Calculated properties

Crystal & Space group & Theory & Result & experiment \\
\hline
cubic MnO$_2$ & Fd-3m & r²SCAN+U & theoretical a$_V$ (lowest direct gap) -4.35 eV; logarithmic volume derivative of the magnetic moment 0.57; incompressibility K 112 GPa & MnO2 (pyrolusite, P42/mnm): bulk modulus = 260 GPa (isothermal) \\
LaAg5S4 & C2/m & r2SCAN & theoretical a$_V$ (lowest direct gap) 1.38 eV; incompressibility K 53.8 GPa & - \\
orthorhombic Ca$_2$SnSe$_4$ & Cmmm & r²SCAN+rVV10 & theoretical a$_V$ (lowest direct gap) 0.27 eV; incompressibility K 39.2 GPa & - \\
rhombohedral La$_3$BiSn$_4$O$_{14}$ & R-3m & r2SCAN & theoretical a$_V$ (lowest direct gap) -9.14 eV; incompressibility K 173 GPa & - \\
rhombohedral CaLa$_2$NbO$_6$ & R-3 & r2SCAN & theoretical a$_V$ (lowest direct gap) -0.92 eV; logarithmic volume derivative of the magnetic moment 0.08; incompressibility K 114 GPa & - \\
tetragonal CuMnTe$_4$O$_{10}$ & P4$_2$/nbc & r²SCAN+U & theoretical a$_V$ (lowest direct gap) -0.88 eV; logarithmic volume derivative of the magnetic moment 0.03; incompressibility K 49.4 GPa & - \\
trigonal Lu$_2$O$_2$S & P-3m1 & r2SCAN & theoretical a$_V$ (lowest direct gap) -3.28 eV; incompressibility K 137 GPa & - \\
cubic La$_3$As$_5$O$_{12}$ & I-43m & r2SCAN & theoretical a$_V$ (lowest direct gap) -1.64 eV; incompressibility K 61.9 GPa & - \\